DFT results

Crystal; Space group; System; Theory; Result; measured
Fe8Pt; I4/mmm; S_i; DFT-r2SCAN; "binding energy of a single interstitial S atom -1.91 eV; relaxation volume of one S interstitial 17.8 Å3; change in the cell's net magnetic moment due to a single sulfur interstitial -0.05 Bohr magnetons"; -
wurtzite-kesterite Ag2ZnSiS4; -; -; r²SCAN+rVV10; "volumetric mass density 4.42 g/cm³; energy relative to competing phases -12 meV atom⁻¹; cohesive energy per atom 3.73 eV atom⁻¹"; density 4.366 g/cm³ (monoclinic, calculated from X-ray cell)